{"compound": "adsorbed ClF3 on rutile TiO2(110) after fluorination to 5.2 terminal plus 5.2 bridging F per nm²", "system": "coverage 0.87 × 10¹⁴ cm⁻², molecular state", "method": "rev-vdW-DF2//r²SCAN+rVV10", "remark": "not checked against measurements; depends on the slab's thickness; the surface is metastable, as it has a lower form", "adsorbate binding energy E_b (more negative = stronger binding) [eV]": -0.23}
{"compound": "MoH2Cp2 adsorbed on Mo(110) precovered with 11.4 NH per nm²", "system": "1.75 nm² surface supercell", "method": "optB88-vdW//rev-vdW-DF2", "remark": "the same calculation in rev-vdW-DF2 missed its lab check on clean surfaces; it may split as it lands", "adsorption energy ΔE_ads (exothermic negative) [eV]": -0.96}
{"compound": "adsorbed H2S on a hydroxylated α-Al2O3(0001) slab with 5.1 terminal OH and 5.1 bridging OH per square nanometre", "system": "coverage 0.73 × 10¹⁴ cm⁻², molecular state", "method": "ωB97M-V//r²SCAN+rVV10", "remark": "not checked against measurements", "adsorbate binding energy E_b (more negative = stronger binding) [eV]": -0.41}
{"compound": "hexafluorobutadiene adsorbed on amorphous InGaZnO4 with 6.9 OH per nm²", "system": "coverage 0.86 × 10¹⁴ cm⁻², molecular state", "method": "rev-vdW-DF2//r²SCAN+rVV10", "remark": "not checked against measurements; electrons probably enter the slab's conduction band, so it's sensitive to the cell and method; a lower structure may have been missed; one small patch, and a learned potential made the glass; the surface is metastable, as it has a lower form; a bond of the surface opens", "adsorbate binding energy E_b (more negative = stronger binding) [eV]": -2.10}
{"compound": "Zr(NMe2)4 adsorbed on bare Si0.5Ge0.5(100), with buckled dimers (p(2×2))", "system": "coverage 0.82 × 10¹⁴ cm⁻², molecular state", "method": "r²SCAN+rVV10", "remark": "this method missed its lab check; one random arrangement of the alloy", "adsorbate binding energy E_b (more negative = stronger binding) [eV]": -4.27}
{"compound": "BH2Cl adsorbed on Rh(111)", "method": "RPBE//rev-vdW-DF2", "remark": "the same calculation in rev-vdW-DF2 missed its lab check; some starts fell apart, so it may be short-lived", "adsorption energy ΔE_ads (exothermic negative) [eV]": -1.44, "formation energy relative to BH3(g), HCl(g) and H2(g) [eV]": -2.32}
{"compound": "ScCp3 adsorbed on Sc/Si-terminated ScSi(010) (axes c < a < b)", "method": "rev-vdW-DF2", "remark": "this method missed its lab check", "adsorption energy ΔE_ads (exothermic negative) [eV]": -1.57, "formation energy relative to Sc(s), CH4(g) and H2(g) [eV]": 13.12}
{"compound": "Mo(CO)6 on NH-covered TiN(111) (θ = 1 ML NH, next-layer N sites)", "system": "coverage 1.08 × 10¹⁴ cm⁻², molecular state", "method": "vdW-DF2", "remark": "not checked against measurements; an idealized termination", "adsorbate binding energy E_b (more negative = stronger binding) [eV]": -0.42}
{"compound": "Mo(CO)6 on Si(100)(2×1) with a single OH and a single H on each dimer, the OH groups aligned on one side of the row", "system": "coverage 0.85 × 10¹⁴ cm⁻², molecular state", "method": "RPA+rSE@PBEsol//r²SCAN+rVV10", "remark": "not checked against measurements", "adsorbate binding energy E_b (more negative = stronger binding) [eV]": -0.49}
{"compound": "SiCl4 adsorbed on α-cristobalite SiO2(101) with 4.9 Cl per nm²", "system": "coverage 0.61 per nm², intact", "method": "r²SCAN+rVV10", "remark": "not checked against measurements", "adsorbate binding energy E_b (more negative = stronger binding) [eV]": -0.32}
{"compound": "SiMe3(OH) adsorbed on bare Ir(111)", "system": "coverage 0.98 × 10¹⁴ cm⁻², molecular state", "method": "rev-vdW-DF2", "remark": "the same calculation in r2SCAN+rVV10 missed its lab check", "adsorbate binding energy E_b (more negative = stronger binding) [eV]": -0.79}
{"compound": "1,3-dimethylimidazol-2-ylidene adsorbed on 4H-SiC(0001), with one OH on each top Si atom", "system": "coverage 1.02 × 10¹⁴ cm⁻², molecular state", "method": "r²SCAN+rVV10", "remark": "not checked against measurements; an idealized termination; at best metastable, as a reacted form is lower in r2SCAN+rVV10", "adsorbate binding energy E_b (more negative = stronger binding) [eV]": -0.76}